Simulation summary

Calculations on the (101) GaPSr surface [Pnma] with r2SCAN yield a surface energy of 0.7 J/m².
With r2SCAN, we obtain for Mg4ZnSe5 [R3m] a lattice thermal conductivity in its best direction at 300 K by the Boltzmann equation in r2SCAN of 15.53 W/(m K) and a rise in the lattice thermal conductivity in r2SCAN at 300 K with one isotope of each element of 7.09 %.
Calculations on AlNdO$_4$Sr [I4mm] with DD-RSH-CAM (remark: 4f levels left out) yield a calculated excess of the least direct gap over the band gap by DD-RSH-CAM of 0.27 eV.
With full matrix elements in PBEsol, on HSE06's bands, we obtain for BaCaGa$_4$O$_8$ [Imm2] an electron mobility from full matrix elements of 56 cm²/(V s).
With r2SCAN, we obtain for Sc$_6$Te$_2$Zn [Pnma] a density of 4.69 g/cm³, an energy above competing phases of 4 meV/atom, a cohesive energy of 4.06 eV/atom and a states at Fermi level of 0.86 per eV per atom.
With r2SCAN, we obtain for In$_3$SbTe$_2$ [Immm] a magnetic moment of 0.0 μB per atom.
Calculations on Hf$_6$O [R-3] with r2SCAN yield a formation energy of -0.9 eV per atom.
With r2SCAN, we obtain for AgIn$_5$Te$_8$ [P-42m] a lattice thermal conductivity in its best direction at 300 K by the Boltzmann equation in r2SCAN of 2.29 W/(m K).
Calculations on half-Heusler MgPtSb with phonons alone in r2SCAN, at 300 K yield a mean free path of electrons at 300 K in r2SCAN of 10.4 nm.
With HSE06 with independent particles, at long wavelengths, we obtain for CdCu$_2$Se$_3$SiTe [Cm] a long-wave birefringence by independent particles on HSE06's bands of 0.068 and a long-wave refractive index by independent particles on HSE06's bands of 2.71.
With r2SCAN+rVV10, we obtain for AsBiGa$_2$ [I-42d] a free path beyond which half of the heat is carried at 300 K by the Boltzmann equation in r2SCAN of 307.5 nm and a share of the heat-carrying phonons' scattering that is by four-phonon collisions at 300 K by the Boltzmann equation in r2SCAN of 10.2 %.
Calculations on BiNaO$_2$ [C2/c] with r2SCAN yield a bulk modulus of 48 GPa.